Relaxed structures from a DFT study of the reaction O-H* + Y(EtCp)3 → O-Y(EtCp)2* + EtCpH (first ligand exchange) on hydroxylated bixbyite Y2O3(111), with 3.1 bridging OH per nm²

They can include metastable forms and reference structures, such as a clean host or a free molecule. Learned potentials proposed many of the starting structures, and made any amorphous part.

A slab (C21H39O78Y49), relaxed in r2SCAN+rVV10 with the first 49 atoms held:
187
Lattice="14.9658 0 0 -7.4829 12.9608 0 0 0 30" pbc="T T F"
H -1.825 3.313 6.002
H 5.525 9.718 6.001
H -3.696 12.884 6
H 0.259 6.599 6.153
H -1.896 9.438 6.152
H 1.63 9.884 6.155
O -1.912 3.443 6.949
O 5.454 9.577 6.948
O -3.539 12.894 6.947
O 0.044 6.606 7.089
O -1.782 9.615 7.089
O 1.737 9.692 7.09
O 3.625 6.319 7.573
O -3.821 6.657 7.573
O 0.195 12.936 7.573
O 10.947 0.073 7.771
O 9.253 3.141 7.771
O 2.074 3.438 7.77
O 5.58 3.372 7.772
O 7.615 6.438 7.772
O 9.425 9.44 7.77
Y -1.958 5.545 8.085
Y 3.656 8.487 8.086
Y -1.699 11.879 8.085
Y 3.739 2.058 8.239
Y 7.326 2.067 8.162
Y 11.31 2.204 8.24
Y 9.509 5.306 8.162
Y 5.612 5.577 8.162
Y 7.398 8.688 8.24
Y 1.765 5.472 8.427
Y -0.001 8.637 8.361
Y -3.624 8.691 8.426
Y 1.857 11.748 8.427
Y 0.221 2.395 8.503
Y -5.519 11.567 8.505
Y 5.295 11.95 8.504
O 1.839 0.818 8.775
O 13.335 1.179 8.775
O 7.274 10.954 8.776
O 5.481 0.798 9.087
O 11.531 4.343 9.086
O -0.263 4.528 9.118
O 5.435 7.81 9.087
O 3.69 10.464 9.118
O -3.429 10.92 9.118
O -1.657 7.545 9.301
O 1.773 7.75 9.302
O -0.12 10.617 9.302
O 7.567 2.323 10.304
O 5.716 5.248 10.311
O 9.181 5.427 10.32
O 11.028 1.924 10.467
O 3.643 2.44 10.478
O 7.797 8.576 10.496
O 2.043 5.158 10.643
O 1.994 12.153 10.63
O 0.23 2.15 10.731
O -4.042 8.604 10.663
O -5.736 11.677 10.736
O 5.498 12.084 10.725
Y 2.103 0.946 11.113
Y 13.092 1.344 11.103
Y 7.24 10.665 11.089
Y 5.615 1.338 11.193
Y 10.993 4.185 11.181
Y 5.852 7.423 11.191
Y 0.003 4.326 11.327
Y -3.749 10.785 11.332
Y 3.728 10.802 11.317
Y 7.493 4.325 11.363
Y 9.13 1.219 11.471
Y 3.977 4.442 11.48
Y 1.876 7.29 11.536
Y 0.249 10.946 11.511
Y 9.365 7.297 11.563
Y -2.117 7.676 11.552
O -0.243 6.496 11.935
O 1.974 9.515 11.901
O -1.732 9.91 11.882
O 4.023 0.004 12.02
O 12.935 3.469 12.003
O 5.472 9.465 11.981
O 7.193 0.064 12.173
O 11.324 6.167 12.184
O 3.952 6.699 12.177
O 5.794 3.232 12.387
O 9.277 3.374 12.37
O 7.415 6.348 12.417
O 13.166 0.866 13.335
O 1.642 1.123 13.331
O 7.58 11.006 13.31
O 0.293 4.13 13.526
O 3.744 11.134 13.526
O 9.543 0.824 13.566
O 3.446 4.28 13.573
O -4.026 10.6 13.575
O 9.572 7.852 13.74
O 1.645 7.45 13.833
O 0.228 10.67 13.824
O -1.907 7.833 13.927
Y -1.887 10.06 14.076
Y -1.739 3.122 14.203
Y -0.198 6.242 14.176
Y 2.172 9.642 14.153
Y 5.58 9.867 14.186
Y -3.874 12.89 14.239
Y -0.006 0.025 14.276
Y 3.664 6.42 14.409
Y 0.102 12.921 14.418
Y 9.353 3.012 14.522
Y 5.454 3.321 14.538
Y 11.225 6.43 14.466
Y 9.047 9.823 14.532
Y 11.316 0.143 14.577
Y 1.963 3.081 14.566
Y 7.633 6.562 14.573
O 7.344 2.178 14.917
O -2.001 5.137 14.894
O 9.363 5.191 14.85
O 5.705 5.491 14.92
O 4 8.563 14.859
O -1.925 12.16 14.855
O 7.212 8.665 14.99
O 3.821 1.962 15.079
O 11.361 2.309 15.088
O -0.045 2.04 15.548
O 5.744 11.899 15.543
O -5.745 12.051 15.463
O 1.919 5.21 15.694
O 2.01 12.023 15.71
H -0.819 7.927 16.328
H 1.759 8.054 16.277
H -5.606 11.942 16.42
H -0.247 2.021 16.487
H 9.656 8.181 16.524
H 5.893 11.699 16.472
H 1.868 5.331 16.646
H -2.982 9.583 16.573
H -2.639 6.123 16.676
O -3.296 6.834 16.748
H 1.95 11.886 16.659
H 8.433 5.739 16.985
C -5.146 9.144 16.996
H 0.978 9.491 17.007
H -0.001 6.58 17.119
C 1.15 8.414 17.111
C -3.91 9.872 17.053
C -0.182 7.661 17.188
H 3.371 0.83 17.403
H -2.312 12.054 17.417
H 5.994 5.424 17.474
H 7.655 7.262 17.494
C 7.966 6.264 17.831
C 8.884 9.841 17.791
C -4.094 10.997 17.882
H 1.732 8.27 18.022
H 7.864 9.534 17.967
C -3.073 12.05 18.204
C 3.831 0.497 18.338
C 6.724 5.486 18.285
H -1.276 10.123 18.344
C -5.436 10.963 18.335
H 10.278 4.606 18.491
C -0.908 7.939 18.467
H 4.62 1.212 18.577
H 7.001 4.474 18.587
Y -3.626 7.723 18.722
C 8.993 6.367 18.916
C -1.349 9.203 18.903
H -5.889 11.681 19.006
H 3.084 0.548 19.133
C 10.029 5.429 19.147
H 6.26 5.974 19.144
H -2.561 11.796 19.14
H -0.93 5.958 19.485
C -1.168 7.014 19.508
C 9.013 7.286 19.993
H 8.341 8.123 20.12
C -1.873 9.068 20.213
C 10.675 5.761 20.357
C -1.742 7.717 20.592
H 11.505 5.231 20.8
H -2.276 9.865 20.823
C 10.047 6.915 20.882
H -2.038 7.292 21.538
H 10.305 7.422 21.801

A slab (C21H39O78Y49), relaxed in r2SCAN+rVV10 with the first 49 atoms held:
187
Lattice="14.9658 0 0 -7.4829 12.9608 0 0 0 30" pbc="T T F"
H -1.825 3.313 6.002
H 5.525 9.718 6.001
H -3.696 12.884 6
H 0.259 6.599 6.153
H -1.896 9.438 6.152
H 1.63 9.884 6.155
O -1.912 3.443 6.949
O 5.454 9.577 6.948
O -3.539 12.894 6.947
O 0.044 6.606 7.089
O -1.782 9.615 7.089
O 1.737 9.692 7.09
O 3.625 6.319 7.573
O -3.821 6.657 7.573
O 0.195 12.936 7.573
O 10.947 0.073 7.771
O 9.253 3.141 7.771
O 2.074 3.438 7.77
O 5.58 3.372 7.772
O 7.615 6.438 7.772
O 9.425 9.44 7.77
Y -1.958 5.545 8.085
Y 3.656 8.487 8.086
Y -1.699 11.879 8.085
Y 3.739 2.058 8.239
Y 7.326 2.067 8.162
Y 11.31 2.204 8.24
Y 9.509 5.306 8.162
Y 5.612 5.577 8.162
Y 7.398 8.688 8.24
Y 1.765 5.472 8.427
Y -0.001 8.637 8.361
Y -3.624 8.691 8.426
Y 1.857 11.748 8.427
Y 0.221 2.395 8.503
Y -5.519 11.567 8.505
Y 5.295 11.95 8.504
O 1.839 0.818 8.775
O 13.335 1.179 8.775
O 7.274 10.954 8.776
O 5.481 0.798 9.087
O 11.531 4.343 9.086
O -0.263 4.528 9.118
O 5.435 7.81 9.087
O 3.69 10.464 9.118
O -3.429 10.92 9.118
O -1.657 7.545 9.301
O 1.773 7.75 9.302
O -0.12 10.617 9.302
O 7.56 2.323 10.298
O 5.695 5.243 10.303
O 9.171 5.4 10.303
O 11.035 1.931 10.467
O 3.635 2.431 10.478
O 7.777 8.585 10.476
O 2.034 5.152 10.642
O 2.007 12.152 10.631
O 0.231 2.152 10.736
O -4.038 8.614 10.651
O -5.731 11.673 10.741
O 5.507 12.082 10.736
Y 2.097 0.941 11.115
Y 13.097 1.344 11.111
Y 7.254 10.663 11.109
Y 5.615 1.328 11.192
Y 10.994 4.193 11.184
Y 5.825 7.423 11.185
Y -0.003 4.328 11.329
Y 7.476 4.316 11.349
Y -3.742 10.78 11.346
Y 3.734 10.81 11.329
Y 9.136 1.229 11.452
Y 3.968 4.431 11.476
Y 1.87 7.277 11.528
Y 9.34 7.296 11.481
Y -2.117 7.695 11.549
Y 0.256 10.952 11.519
O -0.252 6.498 11.934
O 1.983 9.503 11.897
O -1.717 9.921 11.899
O 4.012 0 12.018
O 12.934 3.47 12.002
O 5.482 9.471 12
O 7.211 0.07 12.152
O 11.31 6.19 12.178
O 3.941 6.687 12.174
O 5.777 3.223 12.379
O 9.27 3.4 12.369
O 7.381 6.334 12.371
O 13.198 0.863 13.349
O 1.636 1.095 13.355
O 7.636 10.965 13.358
O 9.568 0.858 13.531
O 0.276 4.143 13.541
O 3.429 4.264 13.571
O 9.472 7.844 13.581
O -4.005 10.59 13.622
O 3.735 11.129 13.564
O 1.648 7.425 13.825
O -1.917 7.85 13.91
O 0.279 10.696 13.863
Y 2.186 9.584 14.129
Y -1.849 10.082 14.126
Y -1.743 3.149 14.203
Y -0.232 6.255 14.175
Y 5.607 9.869 14.197
Y -3.88 12.894 14.228
Y 7.481 12.951 14.304
Y 7.614 0.014 14.409
Y 3.654 6.395 14.41
Y -3.773 6.537 14.424
Y 9.353 3.049 14.519
Y 5.435 3.31 14.531
Y 7.611 6.559 14.51
Y 11.31 0.174 14.586
Y 1.946 3.078 14.581
Y 9.133 9.701 14.59
O -2.077 5.188 14.843
O 4.036 8.534 14.828
O -1.909 12.243 14.759
O 7.346 2.221 14.885
O 9.35 5.254 14.88
O 5.7 5.474 14.912
O 3.795 1.957 15.103
O 11.363 2.348 15.071
O 7.236 8.652 15.053
O -0.047 2.026 15.565
O 5.742 11.893 15.563
O -5.71 11.95 15.579
O 1.92 5.2 15.714
H 0.004 8.405 15.706
O 1.989 12.37 15.822
O -4.342 8.226 16.148
H -3.585 8.811 16.358
H -1.496 10.856 16.413
H -0.282 2.05 16.497
H 5.835 11.697 16.501
H -5.604 12.115 16.52
H 11.145 4.702 16.6
H 1.849 5.327 16.663
H 2.338 8.589 16.677
C 0.152 8.35 16.798
H 1.414 10.116 16.833
H 1.916 12.283 16.775
H 0.251 7.284 17.044
H 5.293 8.201 17.147
C 1.462 9.064 17.139
H 7.735 9.35 17.145
C -1.798 10.063 17.093
H 8.3 4.431 17.192
H 6.956 6.373 17.202
H 9.864 2.414 17.268
C -1.048 8.915 17.488
H 8.17 2.014 17.637
C 11.072 5.035 17.625
H 4.538 6.683 17.624
C 5.258 7.447 17.934
C 9.045 2.57 17.981
H -1.87 5.84 17.97
C -2.831 10.255 18.028
H -3.507 11.099 18.045
C 8.729 4.063 18.131
C 8.053 9.016 18.124
C 6.633 6.818 18.152
H 1.628 9.061 18.217
Y 10.289 7.54 18.321
C -2.841 5.592 18.369
C 9.957 4.845 18.484
C 7.639 7.785 18.704
C -1.618 8.421 18.655
H 6.549 5.976 18.844
H 9.382 2.151 18.932
H 7.964 4.196 18.901
H 4.895 7.909 18.855
H -5.617 10.651 18.907
C -2.749 9.219 18.993
C 8.876 9.691 19.049
H -1.25 7.577 19.219
C -3.292 5.772 19.7
C 10.346 5.291 19.769
C 8.208 7.726 19.997
H -3.251 9.224 19.956
C 8.981 8.887 20.209
H -2.723 6.181 20.524
H 9.734 5.249 20.659
H 8.052 6.927 20.707
H 9.527 9.133 21.109

A slab (C21H39O78Y49), relaxed in r2SCAN+rVV10 with the first 49 atoms held:
187
Lattice="14.9658 0 0 -7.4829 12.9608 0 0 0 30" pbc="T T F"
H -1.825 3.313 6.002
H 5.525 9.718 6.001
H -3.696 12.884 6
H 0.259 6.599 6.153
H -1.896 9.438 6.152
H 1.63 9.884 6.155
O -1.912 3.443 6.949
O 5.454 9.577 6.948
O -3.539 12.894 6.947
O 0.044 6.606 7.089
O -1.782 9.615 7.089
O 1.737 9.692 7.09
O 3.625 6.319 7.573
O -3.821 6.657 7.573
O 0.195 12.936 7.573
O 10.947 0.073 7.771
O 9.253 3.141 7.771
O 2.074 3.438 7.77
O 5.58 3.372 7.772
O 7.615 6.438 7.772
O 9.425 9.44 7.77
Y -1.958 5.545 8.085
Y 3.656 8.487 8.086
Y -1.699 11.879 8.085
Y 3.739 2.058 8.239
Y 7.326 2.067 8.162
Y 11.31 2.204 8.24
Y 9.509 5.306 8.162
Y 5.612 5.577 8.162
Y 7.398 8.688 8.24
Y 1.765 5.472 8.427
Y -0.001 8.637 8.361
Y -3.624 8.691 8.426
Y 1.857 11.748 8.427
Y 0.221 2.395 8.503
Y -5.519 11.567 8.505
Y 5.295 11.95 8.504
O 1.839 0.818 8.775
O 13.335 1.179 8.775
O 7.274 10.954 8.776
O 5.481 0.798 9.087
O 11.531 4.343 9.086
O -0.263 4.528 9.118
O 5.435 7.81 9.087
O 3.69 10.464 9.118
O -3.429 10.92 9.118
O -1.657 7.545 9.301
O 1.773 7.75 9.302
O -0.12 10.617 9.302
O 7.567 2.323 10.304
O 5.717 5.248 10.311
O 9.181 5.427 10.32
O 11.028 1.924 10.467
O 3.643 2.44 10.478
O 7.797 8.577 10.497
O 2.043 5.159 10.644
O 1.995 12.152 10.63
O 0.23 2.151 10.731
O -4.042 8.603 10.662
O -5.736 11.677 10.736
O 5.498 12.084 10.725
Y 2.102 0.946 11.113
Y 13.093 1.344 11.103
Y 7.24 10.665 11.09
Y 5.615 1.338 11.192
Y 10.993 4.184 11.181
Y 5.853 7.423 11.191
Y 0.003 4.327 11.327
Y -3.749 10.785 11.331
Y 3.729 10.801 11.317
Y 7.493 4.325 11.364
Y 9.13 1.219 11.471
Y 3.978 4.442 11.479
Y 1.876 7.291 11.537
Y 0.249 10.945 11.51
Y 9.365 7.296 11.563
Y -2.118 7.676 11.552
O -0.243 6.496 11.936
O 1.975 9.514 11.902
O -1.732 9.909 11.882
O 4.022 0.004 12.019
O 12.935 3.469 12.002
O 5.474 9.465 11.982
O 7.193 0.063 12.172
O 11.324 6.166 12.184
O 3.952 6.7 12.177
O 5.794 3.231 12.387
O 9.276 3.373 12.371
O 7.416 6.348 12.417
O 13.166 0.865 13.336
O 1.64 1.122 13.332
O 7.58 11.008 13.311
O 0.293 4.131 13.525
O 3.746 11.134 13.526
O 9.542 0.822 13.568
O 3.447 4.28 13.572
O -4.028 10.602 13.572
O 9.572 7.851 13.74
O 1.644 7.45 13.834
O 0.226 10.667 13.823
O -1.908 7.833 13.929
Y -1.889 10.06 14.075
Y -1.739 3.121 14.201
Y -0.2 6.243 14.176
Y 2.173 9.643 14.155
Y 5.58 9.867 14.187
Y -3.875 12.89 14.236
Y -0.006 0.026 14.281
Y 3.664 6.42 14.408
Y 0.101 12.919 14.416
Y 9.351 3.011 14.523
Y 5.455 3.321 14.537
Y 11.225 6.428 14.467
Y 9.049 9.824 14.529
Y 11.317 0.141 14.577
Y 1.963 3.082 14.564
Y 7.634 6.563 14.573
O -1.926 12.162 14.849
O 7.343 2.175 14.921
O -2.002 5.135 14.892
O 9.361 5.19 14.851
O 5.706 5.491 14.92
O 4 8.564 14.861
O 7.215 8.668 14.995
O 3.821 1.962 15.076
O 11.361 2.308 15.088
O -0.046 2.044 15.549
O 5.742 11.899 15.545
O -5.744 12.048 15.469
O 1.924 5.207 15.695
O 2.01 12.007 15.706
H 1.729 7.985 16.28
H -0.834 7.861 16.36
H -5.595 11.942 16.424
H -0.254 2.039 16.487
H 9.68 8.189 16.503
H -2.939 9.553 16.543
H 5.888 11.697 16.474
H 1.881 5.33 16.647
H -2.65 6.104 16.681
H 1.948 11.869 16.655
O -3.305 6.816 16.753
H 8.377 5.727 16.996
C -5.104 9.146 16.981
C -3.861 9.862 17.022
C 1.141 8.326 17.137
H 0.981 9.407 17.066
H -0.03 6.504 17.15
C -0.198 7.587 17.22
H 3.501 0.816 17.36
H -2.221 12.009 17.396
H 5.926 5.527 17.488
H 7.662 7.294 17.456
C 7.93 6.295 17.825
C 8.947 9.843 17.8
C -4.019 10.982 17.863
H 1.738 8.151 18.034
H 7.927 9.544 17.989
C -2.984 12.021 18.181
C 3.942 0.478 18.301
C 6.656 5.585 18.298
C -5.353 10.953 18.343
H -1.245 10.07 18.36
H 4.74 1.181 18.549
H 10.226 4.611 18.477
C -0.921 7.88 18.496
H 6.89 4.573 18.634
Y -3.646 7.714 18.724
C 8.96 6.383 18.909
C -1.342 9.154 18.923
H -5.787 11.668 19.029
H 3.186 0.544 19.085
C 9.983 5.433 19.138
H 6.212 6.119 19.14
H -2.48 11.766 19.121
H -0.99 5.905 19.524
C -1.209 6.965 19.539
C 8.986 7.296 19.992
H 8.321 8.137 20.124
C -1.883 9.036 20.227
C 10.629 5.75 20.352
C -1.781 7.685 20.614
H 11.452 5.208 20.794
H -2.275 9.843 20.831
C 10.012 6.907 20.882
H -2.093 7.27 21.559
H 10.271 7.403 21.806

A slab (C21H39O78Y49), relaxed in r2SCAN+rVV10 with the first 49 atoms held:
187
Lattice="14.9658 0 0 -7.4829 12.9608 0 0 0 30" pbc="T T F"
H -1.825 3.313 6.002
H 5.525 9.718 6.001
H -3.696 12.884 6
H 0.259 6.599 6.153
H -1.896 9.438 6.152
H 1.63 9.884 6.155
O -1.912 3.443 6.949
O 5.454 9.578 6.948
O -3.539 12.894 6.947
O 0.044 6.606 7.089
O -1.782 9.615 7.089
O 1.737 9.692 7.09
O 3.625 6.319 7.573
O -3.821 6.657 7.573
O 0.195 12.936 7.573
O 10.947 0.073 7.771
O 9.253 3.142 7.771
O 2.074 3.438 7.77
O 5.58 3.372 7.772
O 7.615 6.438 7.772
O 9.425 9.44 7.77
Y -1.958 5.546 8.085
Y 3.656 8.487 8.086
Y -1.699 11.879 8.085
Y 3.739 2.058 8.239
Y 7.326 2.067 8.162
Y 11.31 2.204 8.24
Y 9.509 5.306 8.162
Y 5.612 5.577 8.162
Y 7.398 8.688 8.24
Y 1.765 5.472 8.426
Y -0.001 8.637 8.362
Y -3.624 8.691 8.426
Y 1.857 11.748 8.427
Y 0.221 2.395 8.503
Y -5.519 11.567 8.505
Y 5.295 11.95 8.504
O 1.839 0.818 8.775
O 13.334 1.179 8.775
O 7.274 10.954 8.776
O 5.481 0.798 9.087
O 11.531 4.343 9.086
O -0.264 4.528 9.118
O 5.435 7.81 9.087
O 3.69 10.464 9.118
O -3.429 10.92 9.118
O -1.657 7.545 9.301
O 1.773 7.75 9.302
O -0.12 10.617 9.302
O 7.57 2.314 10.304
O 5.706 5.24 10.303
O 9.168 5.392 10.302
O 11.032 1.929 10.477
O 3.64 2.435 10.476
O 7.774 8.586 10.476
O 2.044 5.149 10.641
O -4.045 8.614 10.642
O 1.999 12.146 10.645
O 0.23 2.152 10.738
O -5.735 11.681 10.741
O 5.502 12.081 10.741
Y 2.101 0.942 11.115
Y 13.095 1.346 11.116
Y 7.25 10.665 11.117
Y 5.62 1.332 11.19
Y 10.991 4.189 11.185
Y 5.836 7.421 11.187
Y 0.007 4.325 11.328
Y -3.737 10.79 11.339
Y 3.73 10.799 11.338
Y 7.481 4.315 11.357
Y 9.131 1.218 11.475
Y 3.978 4.432 11.474
Y 1.885 7.276 11.525
Y 9.334 7.294 11.472
Y -2.124 7.697 11.524
Y 0.236 10.94 11.536
O -0.239 6.5 11.894
O 1.976 9.5 11.916
O -1.736 9.921 11.911
O 4.024 0.015 12.018
O 12.936 3.482 12.017
O 5.485 9.459 12.019
O 7.195 0.064 12.183
O 11.299 6.186 12.174
O 3.955 6.69 12.179
O 5.788 3.222 12.387
O 9.272 3.398 12.387
O 7.382 6.328 12.388
O 13.193 0.879 13.354
O 1.641 1.103 13.353
O 7.612 10.981 13.358
O 9.549 0.85 13.563
O 0.277 4.168 13.555
O 3.441 4.267 13.564
O 9.453 7.842 13.563
O -4.022 10.637 13.567
O 3.743 11.112 13.567
O 1.66 7.401 13.826
O -1.906 7.814 13.805
O 0.234 10.665 13.856
Y -0.248 6.297 14.116
Y -1.75 3.179 14.222
Y 2.157 9.589 14.152
Y 5.614 9.853 14.223
Y -1.91 10.026 14.164
Y -3.862 12.89 14.224
Y 14.964 0.001 14.294
Y 3.675 6.396 14.417
Y -3.779 6.574 14.404
Y 0.106 12.927 14.434
Y 9.357 3.052 14.536
Y 5.451 3.316 14.538
Y 7.634 6.573 14.538
Y 11.313 0.165 14.575
Y 1.963 3.08 14.571
Y 9.169 9.713 14.578
O 7.351 2.201 14.922
O -2.066 5.227 14.914
O 9.377 5.263 14.927
O 5.717 5.482 14.924
O 4.012 8.543 14.897
O -1.932 12.164 14.875
O 3.813 1.957 15.101
O 11.366 2.342 15.089
O 7.267 8.669 15.106
O -0.046 2.045 15.567
O 5.736 11.901 15.568
O -5.7 11.977 15.572
O 2.063 5.138 15.791
O -4.052 8.59 15.773
O 2.01 12.248 15.766
H -1.403 7.48 16.293
H -0.265 2.082 16.502
H 5.852 11.717 16.503
H -5.589 12.185 16.503
H 1.268 7.194 16.637
C -0.705 8.233 16.634
H 2.003 5.148 16.749
H -3.976 8.56 16.73
H 1.94 11.94 16.671
C 0.687 8.085 16.836
H 3.259 9.731 16.945
C -1.066 9.545 17.042
H -2.061 9.975 17.025
H -0.559 5.412 17.206
H 11.823 4.007 17.324
C 1.193 9.303 17.38
H -3.187 6.477 17.475
C 0.105 10.196 17.479
H 10.202 4.583 17.677
C 2.61 9.556 17.814
H 0.149 11.205 17.859
H 3.258 7.493 17.967
C 11.213 4.501 18.082
C -0.614 5.582 18.273
C -3.193 5.889 18.402
H 2.636 10.465 18.425
C 3.205 8.385 18.592
H -3.628 9.683 18.719
H -4.346 11.296 18.684
H -1.922 11.607 18.79
H 4.218 8.606 18.931
H 11.189 3.879 18.979
H 1.504 5.415 18.959
C -1.811 5.844 18.982
H 11.104 6.407 19.099
C 0.46 5.588 19.187
Y -0.416 8.115 19.25
C -3.763 10.604 19.295
H 2.609 8.144 19.483
C -2.422 11.219 19.682
H 0.497 11.208 20.138
H -4.358 10.353 20.174
H -2.61 12.095 20.313
C -1.466 5.962 20.353
C -1.506 10.286 20.419
C -0.069 5.814 20.483
C -0.11 10.431 20.578
H -2.167 6.139 21.157
C -1.895 9.158 21.197
H -2.904 8.788 21.31
H 0.497 5.842 21.403
C 0.357 9.413 21.447
C -0.754 8.645 21.849
H 1.378 9.281 21.779
H -0.732 7.797 22.514

A slab (C14H29O78Y49), relaxed in r2SCAN+rVV10 with the first 49 atoms held:
170
Lattice="14.9658 0 0 -7.4829 12.9608 0 0 0 30" pbc="T T F"
H -1.825 3.313 6.002
H 5.525 9.718 6.001
H -3.696 12.884 6
H 0.259 6.599 6.153
H -1.896 9.438 6.152
H 1.63 9.884 6.155
O -1.912 3.443 6.949
O 5.454 9.577 6.948
O -3.539 12.894 6.947
O 0.044 6.606 7.089
O -1.782 9.615 7.089
O 1.737 9.692 7.09
O 3.625 6.319 7.573
O -3.821 6.657 7.573
O 0.195 12.936 7.573
O 10.947 0.073 7.771
O 9.253 3.141 7.771
O 2.074 3.438 7.77
O 5.58 3.372 7.772
O 7.615 6.438 7.772
O 9.425 9.44 7.77
Y -1.958 5.545 8.085
Y 3.656 8.487 8.086
Y -1.699 11.879 8.085
Y 3.739 2.058 8.239
Y 7.326 2.067 8.162
Y 11.31 2.204 8.24
Y 9.509 5.306 8.162
Y 5.612 5.577 8.162
Y 7.398 8.688 8.24
Y 1.765 5.472 8.427
Y -0.001 8.637 8.361
Y -3.624 8.691 8.426
Y 1.857 11.748 8.427
Y 0.221 2.395 8.503
Y -5.519 11.567 8.505
Y 5.295 11.95 8.504
O 1.839 0.818 8.775
O 13.335 1.179 8.775
O 7.274 10.954 8.776
O 5.481 0.798 9.087
O 11.531 4.343 9.086
O -0.263 4.528 9.118
O 5.435 7.81 9.087
O 3.69 10.464 9.118
O -3.429 10.92 9.118
O -1.657 7.545 9.301
O 1.773 7.75 9.302
O -0.12 10.617 9.302
O 7.568 2.308 10.313
O 5.678 5.235 10.315
O 9.162 5.379 10.301
O 11.032 1.922 10.484
O 3.637 2.452 10.492
O 7.776 8.589 10.471
O -4.05 8.609 10.623
O 1.989 12.138 10.649
O 0.237 2.155 10.739
O 2.049 5.162 10.658
O -5.736 11.678 10.725
O 5.498 12.078 10.734
Y 2.098 0.929 11.103
Y 13.1 1.34 11.13
Y 7.251 10.679 11.125
Y 5.615 1.341 11.19
Y 11.007 4.18 11.198
Y 5.858 7.433 11.172
Y 0.003 4.317 11.342
Y -3.739 10.788 11.308
Y 3.733 10.792 11.328
Y 7.48 4.313 11.358
Y 9.132 1.21 11.494
Y 3.963 4.436 11.526
Y 1.869 7.286 11.534
Y 9.336 7.289 11.459
Y -2.132 7.703 11.502
Y 0.226 10.929 11.544
O -0.231 6.518 11.88
O 1.975 9.49 11.947
O -1.748 9.912 11.891
O 4.031 0.005 11.974
O 12.958 3.461 12.022
O 5.493 9.46 12.008
O 11.297 6.2 12.144
O 7.185 0.057 12.193
O 3.961 6.729 12.169
O 5.766 3.239 12.404
O 9.272 3.389 12.39
O 7.381 6.326 12.381
O 1.648 1.05 13.328
O 13.179 0.859 13.365
O 7.6 11.01 13.359
O 9.452 7.843 13.546
O -4.039 10.633 13.498
O 3.761 11.144 13.525
O 9.53 0.829 13.594
O 0.315 4.2 13.581
O 3.405 4.367 13.686
O -1.894 7.825 13.8
O 0.194 10.629 13.854
O 1.664 7.369 13.975
Y -0.312 6.307 14.083
Y -1.983 10.015 14.144
Y 2.186 9.676 14.184
Y 5.652 9.908 14.211
Y -3.862 12.864 14.175
Y -1.708 3.116 14.275
Y 3.797 6.518 14.336
Y -0.005 0.051 14.393
Y -3.789 6.591 14.38
Y 0.081 12.902 14.428
Y 1.932 2.967 14.544
Y 9.364 3.054 14.545
Y 7.659 6.589 14.533
Y 9.165 9.74 14.543
Y 11.32 0.153 14.58
Y 5.463 3.328 14.554
O -2.13 5.206 14.73
O 7.353 2.19 14.928
O 9.387 5.269 14.909
O 5.741 5.516 14.928
O 4.038 8.618 14.869
O -1.945 12.131 14.863
O 3.866 1.923 14.995
O 11.353 2.317 15.102
O 7.277 8.681 15.075
O -5.657 11.928 15.512
O -0.057 2.029 15.583
O 5.717 11.899 15.589
O -3.932 8.714 15.667
O 2.024 11.929 15.687
H -5.479 12.054 16.449
H 5.793 11.722 16.531
O 1.826 3.945 16.628
H -2.284 4.495 16.646
H -3.785 8.72 16.617
H 1.953 11.808 16.638
H 0.428 5.989 16.698
H -1.855 7.127 16.669
H 2.858 0.796 17.017
H -0.543 8.29 16.951
H 2.651 4.048 17.108
C -1.069 7.421 17.367
C -1.816 4.276 17.595
C -0.112 6.258 17.621
Y 0.31 2.64 17.67
H -6.9 12.386 17.78
C 2.278 0.894 17.925
C -0.784 5.043 18.19
C 1.1 0.212 18.316
H 12.03 2.498 18.312
H 0.681 6.578 18.304
H -1.552 7.735 18.294
C 12.801 3.235 18.488
C 2.576 1.835 18.935
H 3.435 2.493 18.933
C -0.503 4.465 19.453
C 0.685 0.742 19.561
C -1.363 3.357 19.64
C 1.608 1.739 19.958
H -0.172 0.415 20.132
H 0.229 4.831 20.16
H -1.399 2.719 20.51
H 2.463 4.335 20.561
H 3.655 3.226 21.233
C 1.624 2.462 21.273
C 2.636 3.598 21.348
H 0.625 2.842 21.504
H 1.849 1.737 22.064
H 2.576 4.11 22.309
